Simulation summary

| Compound | Symmetry | Case | Method | Remark | Result |
|---|---|---|---|---|---|
| Co2AlSi2 | P-3m1 | Ga substituting for Co, 1 in 12 | HSEsol | - | density of electronic states g(E) within roughly 0.4 eV on either side of the Fermi level 0.146 states/eV per atom |
| Zr5In3 | No. 69 | (110) face, 7.6 Å thick film | r²SCAN | - | density of electronic states g(E) within roughly 0.2 eV on either side of the Fermi level 1.199 states/eV per atom |
| NbVB | No. 139 | neutral Nb vacancy, cell size N_atoms = 30 | r²SCAN | - | density of electronic states g(E) within roughly 0.4 eV on either side of the Fermi level 0.482 states/eV per atom |
| CaZnF5 | No. 15 | - | r²SCAN | - | a-axis lattice constant 8.970 Å; lattice parameter b 6.369 Å; lattice parameter c 7.718 Å |
| VPd5 | No. 65 | (010) face, 22.8 Å thick film | PET-OMat-S (machine-learned potential) | - | surface energy 1.42 J m⁻² |
| MoNi2Zn | No. 123 | (110) face, 9.3 Å thick film | r²SCAN | - | vacuum work function 4.52 eV |
| Mg5Rh4In | No. 123 | - | PBEsol | - | C33 104.3 GPa; C44 61.20 GPa; VRH Poisson's ratio 0.264; vL (polycrystal) 4.861 km/s; vt (polycrystal) 2.753 km/s; Debye temperature ΘD from the average sound velocity 361.5 K |
| RuNi2Cu | No. 187 | (11-20) face, 3.8 Å thick film | HSE06 | - | magnetic moment 0.87 μB per atom |
| Y3NiAl3Ge2 | No. 157 | - | MS-B86bl | - | density of electronic states g(E) within roughly 0.4 eV on either side of the Fermi level 0.438 states/eV per atom |
| Ag3AuSe2 | I4132 | Sb substituting for Se, 1 in 8 | PBEsol | - | ΔE_sub 0.66 eV |
| Pd8Si2S | C2/m | (110) surface, 3.8 Å film | r²SCAN | - | mean nearest-neighbor separation 2.319 Å; distance between the top and bottom atomic planes of the slab 3.146 Å; shortest interatomic distance d_min 2.276 Å |
| NaCrSe2 | R3m | - | SevenNet-0 (machine-learned potential) | - | lowest ω_opt(Γ) (< 0 if imaginary) 107.8 cm-1 |
| Sc3MnAl3Si2 | No. 189 | (10-10) face, 17.1 Å thick film | HSE06 | not the ground state | vacuum work function 3.25 eV |
| Sc2NbSi2 | No. 127 | - | HSE06 | - | density of electronic states g(E) within roughly 0.4 eV on either side of the Fermi level 0.560 states/eV per atom |
| BaCuBi | No. 187 | (11-20) face, 6.9 Å thick film | HISS | doubtful: it includes the strain energy of another functional's geometry | surface energy 0.65 J m⁻² |
| TiTaFeCo | No. 216 | - | r2SCAN+rVV10 | - | magnetic moment 0.46 μB per atom |